Task: estimate the r2SCAN+rVV10 result for PbC4NH5S2 (P-1, no. 2) (remark: without LO-TO splitting).
Answer: highest-frequency Γ mode without LO–TO splitting 3474 cm^-1

Q: What does r2SCAN give for MgMnSc4S8 (R3m, no. 160) (remark: without LO-TO splitting)?
A: The highest-frequency Γ mode without LO–TO splitting is 367 cm^-1.